Calculated properties

## Ag$_{2}$TiHf [No. 99], (110) surface plane, film thickness 4.7 Å
DFT (PBEsol) results
electron work function: 4.17 eV

## ZnHg$_{2}$S$_{3}$ [No. 36], (010) surface plane, film thickness 7.0 Å
r²SCAN+D3(BJ)+SOC results
electron affinity (EA): 4.43 eV

## Os$_{2}$PuSi$_{2}$ [No. 139], (100) surface plane, film thickness 8.2 Å
DFT (PBEsol) results
net magnetization: 1.01 Bohr magnetons per atom

## SnNiLa$_{3}$ [No. 194], substitutional Pb impurity at the Sn site, 1 of 6 replaced
r2SCAN meta-GGA results
remark: doubtful: the cells may differ in a second way, such as a distortion that only some of them made, so their differences needn't come from the stated change
electronic DOS in a window of about ±0.4 eV centered on the Fermi energy: 0.978 states/eV per atom

## Ga$_{4}$CuPt$_{2}$Ba [No. 166], (10$\bar{1}$0) surface plane, film thickness 4.9 Å
HSE06 hybrid DFT results
electron work function: 3.79 eV

## Ti$_{2}$ZrC$_{3}$ [No. 139], substitutional N impurity at the C site (next to 2 Ti and 4 Zr), 1 of 15 replaced
HSE06 hybrid DFT results
substitution energy E$_{sub}$: -2.46 eV

## ZnBeGe$_{2}$As$_{4}$ [No. 121], (100) surface plane, film thickness 8.3 Å
HISS results
remark: doubtful: it includes the strain energy of another functional's geometry
γ$_{surf}$: 1.19 J/m2

## GaNa$_{3}$F$_{6}$ [No. 148], substitutional Ge impurity at the Ga site, 1 of 4 replaced
r²SCAN+rVV10 results
substitution energy E$_{sub}$: 3.29 eV

## Sc3Hf2Sb3 [P63/mcm], In substituting for Sb, 1 in 12
DFT (PBEsol) results
electronic DOS in a window of about ±0.4 eV centered on the Fermi energy: 0.673 states/eV per atom

## Si$_{7}$Ge$_{3}$Sn$_{4}$ [No. 1], neutral missing Si atom (site 7 of 7), vs. pure elements, 28 atoms/cell
MACE-MPA-0 (machine-learned potential) results
remark: doubtful: a label or description may not fit the structure that was computed
E$_{f}$: 0.34 eV

## Co$_{9}$Ir [No. 187]
DFT (PBEsol) results
unit-cell parameter a: 2.518 angstrom
length of lattice vector c: 19.91 angstrom

## CaPS$_{3}$ [No. 148]
r²SCAN+D3(BJ) results
harmonic average of the effective mass of holes over crystal directions: 1.469 m_0